Calculated properties

Calculations on Cd2CuMgO4 in Cmmm with PBEsol+DMFT yield a maximum dynamically screened moment of a d shell in the paramagnetic state of 0.870 μ_B and a maximum short-time (τ = 0) d-shell moment of 0.948 μ_B.
Calculations on a C atom occupying a P lattice site in BaP2V2 in I4/mmm (1 out of 10) with PBEsol+DMFT yield a maximum dynamically screened moment of a d shell in the paramagnetic state of 0.461 μ_B and a maximum short-time (τ = 0) d-shell moment of 1.914 μ_B.
With PBEsol+DMFT, we obtain for NTaTi3 in Pm-3m a maximum dynamically screened moment of a d shell in the paramagnetic state of 0.086 μ_B, a maximum short-time (τ = 0) d-shell moment of 1.561 μ_B and a quasiparticle mass enhancement 1/Z of 1.127.
With PBEsol+DMFT, we obtain for a neutral Ca vacancy in As2CaNi2Y in P-3m1 (24 atoms/cell) a maximum dynamically screened moment of a d shell in the paramagnetic state of 0.135 μ_B and a maximum short-time (τ = 0) d-shell moment of 0.976 μ_B.